{"compound": "Bi₄Te₃Se₃", "space_group": "R3m", "method": "r²SCAN+rVV10 and r²SCAN", "largest shear thickness coupling k2 [%]": 0.4, "largest clamped film e31f [C/m²]": 0.27, "largest harvesting figure [GPa]": 0.1}
{"compound": "BaZn₂Si₂O₇", "space_group": "Cmcm", "method": "r2SCAN", "energy of formation [eV per atom]": -2.7}
{"compound": "MgAl₂Si₆O₁₆", "space_group": "P1", "system": "conduction-band electrons", "method": "HSE06 + SOC", "Seebeck coefficient at 900 K (doping 1e+18 per cm³) [μV/K]": -555, "Seebeck coefficient at 900 K (doping 1e+19 per cm³) [μV/K]": -358, "Seebeck coefficient at 900 K (doping 1e+20 per cm³) [μV/K]": -172}
{"compound": "MgHg2Te3", "space_group": "Cmc21", "method": "r²SCAN+rVV10 and r²SCAN", "largest shear thickness coupling k2 [%]": 1.0, "largest clamped film e31f [C/m²]": 0.18, "largest harvesting figure [GPa]": 0.26}
{"compound": "calcite-type GaBO₃", "system": "p-type transport", "method": "HSE06 + SOC", "Seebeck coefficient at 600 K (doping 1e+18 per cm³) [μV/K]": 868, "Seebeck coefficient at 600 K (doping 1e+19 per cm³) [μV/K]": 670, "Seebeck coefficient at 600 K (doping 1e+20 per cm³) [μV/K]": 472, "Seebeck coefficient at 600 K (doping 1e+21 per cm³) [μV/K]": 275}
{"compound": "6H-CaAlSi", "space_group": "P6₃/mmc", "method": "r2SCAN", "remark": "In frozen waves, with the same functional and other k-points, the mode nearest to the one at 30 cm⁻¹ lies at 45, so that frequency is doubtful; In frozen waves, with the same functional and other k-points, the mode nearest to the one at 31 cm⁻¹ lies at 45, so that frequency is doubtful", "percent change of axes for 1 percent of volume (a)": 0.18, "percent change of axes for 1 percent of volume (c)": 0.63}
{"compound": "Tl₂Hg₂PdCl₈", "space_group": "C2/m", "method": "HSE06", "electronic permittivity": 3.90, "refractive index": 1.98, "birefringence": 0.170, "reflectance below the gap": 0.108, "electronic polarisability [Å³ per formula unit]": 39.8}
{"compound": "NdNbO4", "space_group": "C2/c", "method": "r2SCAN", "electron Frohlich coupling": 3.10, "electron polaron binding [meV]": 196, "electron polaron mass [m_e]": 2.5, "hole Frohlich coupling": 4.05, "hole polaron binding [meV]": 261, "mean longitudinal polar phonon [meV]": 61}